First-principles data

When ScRh₃Ga₂ [P3̄m1, no. 164] is calculated with r²SCAN, the per-atom electron population of the occupied Ga(4p) states is 2.2 and the centre of gravity of the occupied Ga 4p states with respect to the Fermi energy is -4.15 eV. We ran r²SCAN on Sc4COS2 [P2/m] and found that its per-atom electron population of the occupied S(3p) states is 4.8 and its centre of gravity of the occupied S 3p states with respect to the Fermi energy is -5.14 eV. When LaSnS [P4/nmm, no. 129] is calculated with r²SCAN+rVV10, the per-atom electron population of the occupied La(5d) states is 1.9, the per-atom electron population of the occupied La(4f) states is 0.2, the centre of gravity of the occupied La 4f states with respect to the Fermi energy is -2.15 eV, the per-atom electron population of the occupied Sn(5s) states is 1.4, the centre of gravity of the occupied Sn 5s states with respect to the Fermi energy is -7.03 eV and the per-atom electron population of the occupied Sn(5p) states is 2.7. We ran r²SCAN on U2Al3C4 [P63/mmc] and found that its per-atom electron population of the occupied U(6d) states is 2.6, its per-atom electron population of the occupied U(5f) states is 2.7, its centre of gravity of the occupied U 5f states with respect to the Fermi energy is -0.82 eV, its per-atom electron population of the occupied Al(3p) states is 1.5, its per-atom electron population of the occupied C(2p) states is 3.4 and its centre of gravity of the occupied C 2p states with respect to the Fermi energy is -3.22 eV. We ran r²SCAN+rVV10 on ordered In₀.₅Ga₀.₅Se₀.₅S₀.₅ [P3m1, no. 156] and found that its per-atom electron population of the occupied Se(4p) states is 4.4, its occupied Se 4p band center relative to the valence band maximum is -2.61 eV, its per-atom electron population of the occupied S(3p) states is 4.5 and its occupied S 3p band center relative to the valence band maximum is -3.51 eV. We ran r²SCAN+U on Mn₂Fe₃Sn(PO₄)₆ [P1, no. 1] and found that its per-atom electron population of the occupied Mn(3d) states is 5.0, its centre of gravity of the occupied Mn 3d states with respect to the Fermi energy is -2.96 eV, its per-atom electron population of the occupied Fe(3d) states is 5.6, its centre of gravity of the occupied Fe 3d states with respect to the Fermi energy is -6.11 eV, its per-atom electron population of the occupied Sn(5s) states is 0.6 and its centre of gravity of the occupied Sn 5s states with respect to the Fermi energy is -9.07 eV. When SrCa₂Se₃ [P3̄m1, no. 164] is calculated with r²SCAN+rVV10, the per-atom electron population of the occupied Se(4p) states is 5.4 and the occupied Se 4p band center relative to the valence band maximum is -1.44 eV. We ran r²SCAN+rVV10 on TlGdSe4 [P4/nbm] and found that its per-atom electron population of the occupied Se(4p) states is 4.3 and its occupied Se 4p band center relative to the valence band maximum is -3.16 eV. We ran r²SCAN on TbCoSi [P4/nmm, no. 129] and found that its per-atom electron population of the occupied Tb(5d) states is 2.3, its centre of gravity of the occupied Tb 5d states with respect to the Fermi energy is -2.37 eV, its per-atom electron population of the occupied Co(3d) states is 7.9, its centre of gravity of the occupied Co 3d states with respect to the Fermi energy is -2.15 eV, its per-atom electron population of the occupied Si(3p) states is 3.1 and its centre of gravity of the occupied Si 3p states with respect to the Fermi energy is -3.20 eV. When La₃Cu₄Zn₄ [Immm, no. 71] is calculated with r²SCAN, the per-atom electron population of the occupied Zn(3d) states is 9.9 and the centre of gravity of the occupied Zn 3d states with respect to the Fermi energy is -7.39 eV. We ran r²SCAN on Ti₃Mn₂Ga [P4/mmm, no. 123] and found that its per-atom electron population of the occupied Ga(4p) states is 2.6 and its centre of gravity of the occupied Ga 4p states with respect to the Fermi energy is -2.92 eV. When La₂Co₂Ni₁₅ [R3̄m, no. 166] is calculated with r²SCAN, the per-atom electron population of the occupied Ni(3d) states is 8.8 and the centre of gravity of the occupied Ni 3d states with respect to the Fermi energy is -2.14 eV.